First-principles data

one S atom on free-standing monolayer 1H-MoS2 with O in place of one S of the upper face, where it lands from above | HSE06-D3(BJ) on r2SCAN+rVV10 geometries | calculated gap between the highest occupied and lowest unoccupied states at Γ for a sheet supercell of 81 atoms 2.08 eV
one Cl atom on suspended 1H-WSe2 monolayer with a closest-spaced top–bottom pair of Se vacancies, at the transition state for passing through | r2SCAN+rVV10 (remark: bonds of the sheet break open) | calculated gap between the highest occupied and lowest unoccupied states at Γ for a sheet supercell of 79 atoms 0.28 eV